Q: What does LDA give for Hg₃CoTi₄ (#123) (remark: doubtful: it includes the strain energy of another functional's geometry)?
A: The heat of formation is -0.18 eV atom⁻¹.

Q: What does rev-vdW-DF2 give for SnZrPtSe₆ (#149)?
A: The heat of formation is -0.61 eV atom⁻¹.

Task: estimate the PET-OMat-S (machine-learned potential) result for Ti₂HfN₃ (#12).
Answer: heat of formation -1.79 eV atom⁻¹

Task: estimate the PET-OMAD-S (machine-learned potential) result for Cd₃SeTe₂ (#71).
Answer: heat of formation -0.32 eV atom⁻¹